DFT results

With r2SCAN, we obtain for RhAgO2 (space group P6_3/mmc) an Ag 4d electron count per atom (filled states) of 9.7, an occupied Ag 4d band center relative to the valence band maximum of -3.83 eV, a Rh 4d electron count per atom (filled states) of 7.3, an occupied Rh 4d band center relative to the valence band maximum of -2.29 eV, an O 2p electron count per atom (filled states) of 4.9 and an occupied O 2p band center relative to the valence band maximum of -4.89 eV.
Calculations on Mg2CaK3F9 (space group P-3m1) with r2SCAN yield a K 3p electron count per atom (filled states) of 6.0, an occupied K 3p band center relative to the valence band maximum of -9.63 eV, a F 2p electron count per atom (filled states) of 5.8 and an occupied F 2p band center relative to the valence band maximum of -1.06 eV.